Calculated properties

We ran r2SCAN + SOC on Rb2MnS2 [Ibam] and found that its magnetocrystalline anisotropy coefficient is 0.0001 MJ/m³ and its magnetocrystalline energy is 0.0001 meV per magnetic atom.